## a bilayer of GaSe-type Ga2SSe (Se-Ga-Ga-S from the bottom) on SnS2 in AbC CaaC stacking, sites lettered from the bottom, anions in capitals, strained to a common lattice
DFT (LDA) results
remark: not checked against measurements
energy relative to AbC AbbA stacking: 65.31 meV per unit cell
vdW gap d_vdW (atomic plane to atomic plane): 3.724 Å
electrostatic potential offset between vacuum plateaus (top minus bottom): -196.0 mV